Q: What does r²SCAN give for BaKSbO4 in No. 107?
A: The effective mass of holes in the a–b plane is 3.6 m0 and the mh* along c is 2.9 m0.

Task: estimate the r²SCAN result for Zn5Ca2Ge3 in No. 72.
Answer: plasma energy 3.27 eV, r.m.s. Fermi speed 6.75 ×10⁵ m/s, ρλ 33.3 ×10⁻¹⁶ Ω m², minimum plasma energy ħω_p 1.84 eV, maximum plasma frequency 4.14 eV and resistivity–mean free path product along the best axis 21.4 ×10⁻¹⁶ Ω m²

Q: What does r²SCAN with spin–orbit coupling give for Nb4MgO10 in No. 1?
A: The valence-band spin-splitting energy is 9 meV and the spin splitting ΔCB is 9 meV.

Task: estimate the r²SCAN+rVV10 result for La6GeSe4 in No. 63.
Answer: La–Se nearest-neighbor distance 2.96 Å and La–Ge nearest-neighbor distance 3.05 Å

Task: estimate the r²SCAN+rVV10 result for C10H16N2O7 in No. 1.
Answer: electron effective mass 13.00 m0

Q: What does r²SCAN give for OsNpPN in No. 129?
A: The electric field gradient Vzz at P is -1.73 ×10²¹ V/m², the asymmetry parameter of the electric field gradient at P is 0.00, the electric field gradient Vzz at N is 1.18 ×10²¹ V/m², the asymmetry parameter of the electric field gradient at N is 0.00, the unsigned quadrupole coupling constant (QCC) of N is 0.583 MHz and the highest N NQR frequency is 0.437 MHz.

Task: estimate the r²SCAN result for Al4Sr3Ge2 in No. 189.
Answer: elastic constant C11 79.7 GPa, elastic constant C12 30.1 GPa, elastic constant C13 36.3 GPa, elastic constant C33 90.8 GPa and elastic constant C44 40.7 GPa

Task: estimate the r²SCAN result for CoPt5Cu4 in P4/mmm.
Answer: average volume per atom 13.5 Å³/atom

Q: What does r²SCAN+rVV10 give for FeKAs in No. 129?
A: The energy separation to the next valence band of the same spin is 0.32 eV.

Task: estimate the r²SCAN result for AgCuHf in No. 129.
Answer: Hf local moment 0.15 μ_B

Task: estimate the r²SCAN result for CaMg6Al in Amm2.
Answer: enthalpy of formation 0.01 eV/atom

Task: estimate the r²SCAN+U result for CaMnSbO6 in P-31c.
Answer: average volume per atom 12.5 Å³/atom

Q: What does r²SCAN+rVV10 shifted to the HSE06 gap give for SnBiLiCl6 in No. 163?
A: The refractive index n (λ → ∞) is 2.11, the electronic contribution to the dielectric constant is 4.45, the 589 nm refractive index is 2.22, the Δn(λ → ∞) is 0.014, the optical anisotropy Δn (589 nm) is 0.008 and the Abbe value is 13.

Q: What does r²SCAN give for Zn7Ag2 in No. 63?
A: The enthalpy of formation is -0.04 eV/atom.

Q: What does r²SCAN give for U4C2N in No. 166?
A: The average U Bader charge is 1.33 e, the average C Bader charge is -1.79 e and the average N Bader charge is -1.74 e.

Q: What does r²SCAN give for InAuZr2 in No. 123?
A: The N(EF) including spin-orbit coupling is 0.89 per eV per atom.